DFT results

According to LDA, Mo substituting for Zr in ZrPdAg (P4/nmm) (1 in 8) has an electronic density of states near the Fermi level (within about 0.4 eV) of 0.530 states/eV per atom. According to GGA-PBEsol, rhombohedral BaPdAg$_{2}$In$_{4}$ (R-3m) has an electronic density of states near the Fermi level (within about 0.4 eV) of 0.414 states/eV per atom.